First-principles data

With r2SCAN ΔSCF on HSE06 geometries, we obtain for the mean line of the regular Si atoms inside the amorphous SiO2 in a stack of SiO2 on a 4H-SiC(11-20) substrate (remark: one small model of the interface; the frozen core made Si's shifts 12% too large in test molecules; includes this model's interface dipole) a ΔBE(Si 2p) vs. the 4H-SiC interior mean of 2.53 eV.
With HSE06 ΔSCF, we obtain for a Si atom (bonded to 3 O at 1.71 to 1.87 Å; 1.6 Å from the defect's centre; 2.1 Å into the amorphous SiO2 from the interface) at an O vacancy (charge -2; 3.1 Å into the amorphous SiO2 from the interface) in a stack of amorphous SiO2 capped with amorphous HfO2 (remark: atoms' shifts narrowly missed their lab check; one small model of the interface; the frozen core made Si's shifts 12% too large in test molecules) a XPS binding-energy shift of Si 2p from the same atom's defect-free value of -3.33 eV.
With HSE06 ΔSCF on r2SCAN geometries, we obtain for the F-S pair (F_i–S_Si) in silicon-I (charge +1, atom: Si with 1 S at 2.30 Å and 3 Si at 2.34 to 2.37 Å, 2.3 Å from the defect) (remark: such values missed their lab check; one k-point can split like atoms by about 0.3 eV; the frozen core may make Si's shifts 10 to 20% too large) a Si 2p core-level binding energy shift from the defect-free crystal of 1.12 eV.
Calculations on a Si atom (bonded to 1 H at 1.48 Å, 1 O at 1.76 Å and 2 Si at 2.30 to 2.39 Å; bonded to the added H; 1.8 Å into the Si from the interface) at interstitial H (charge +1; 0.9 Å into the Si from the interface) in a stack of Si4O5N2 on Si(001) with PBEsol ΔSCF on HSE06 geometries (remark: atoms' shifts narrowly missed their lab check; one small model of the interface; the frozen core made Si's shifts 12% too large in test molecules) yield a Si 2p XPS chemical shift from the mean binding energy inside the defect-free silicon of 1.13 eV, an initial-state term of the Si 2p XPS chemical shift, measured from the mean peak position within the Si layer of the defect-free model of 0.69 eV and a total minus initial-state Si 2p binding energy shift, both relative to the interior average of the defect-free Si of 0.44 eV.
With r2SCAN ΔSCF on HSE06 geometries, we obtain for a Si atom (bonded to 3 Si at 2.34 to 2.39 Å; 2.1 Å from the defect's centre; 6.7 Å into the Si from the interface) at a Si vacancy (charge -1; spin moment 1 μB; 6.7 Å into the Si from the interface) in a stack of SiO2 on (110) silicon (remark: atoms' shifts narrowly missed their lab check; one small model of the interface; the mean of any spin-split line; the frozen core made Si's shifts 12% too large in test molecules; not converged with the cell's size) a XPS binding-energy shift of Si 2p from the same atom's defect-free value of -1.17 eV.
Calculations on the vacancy-P pair (Va_N–P_Si) in beta-silicon nitride (charge 0, on the N site with 3 Si at 1.73 to 1.74 Å, atom: Si with 3 N at 1.75 to 1.80 Å, 1.6 Å from the defect) with r2SCAN ΔSCF (remark: such values missed their lab check; the frozen core may make Si's shifts 10 to 20% too large) yield a Si 2p core-level binding energy shift from the defect-free crystal of -0.67 eV, an initial-state component of the silicon 2p XPS chemical shift, referenced to the defect-free host of -0.14 eV and a final-state term of the Si 2p CLS (referenced to the defect-free bulk) of -0.53 eV.
With r2SCAN ΔSCF on HSE06 geometries, we obtain for a Si atom (bonded to 4 N at 1.72 to 1.78 Å; 3.5 Å from the defect's centre; 3.5 Å into the amorphous Si3N4 from the interface) at interstitial H (charge -1; 1.1 Å into the amorphous Si3N4 from the interface) in a stack of Si3N4 on Si(001) (remark: atoms' shifts narrowly missed their lab check; one small model of the interface; the frozen core made Si's shifts 12% too large in test molecules) a XPS binding-energy shift of Si 2p from the same atom's defect-free value of -0.36 eV.
With PBEsol ΔSCF on HSE06 geometries, we obtain for a Si atom (bonded to 4 O at 1.56 to 1.69 Å; 4.6 Å into the amorphous Al2SiO5 from the interface at the N face (000-1) of GaN) in a stack of Al2SiO5 on (0001) GaN (remark: atoms' shifts narrowly missed their lab check; one small model of the interface; the frozen core made Si's shifts 12% too large in test molecules) a Si 2p chemical shift from the average binding energy in the bulk-like region of the amorphous Al2SiO5 of 0.10 eV, an initial-state Si 2p core-level shift with respect to the average line position inside the a-Al2SiO5 of 0.04 eV and a final-state term of ΔEB(Si 2p) relative to the mean line inside the a-Al2SiO5 of 0.06 eV.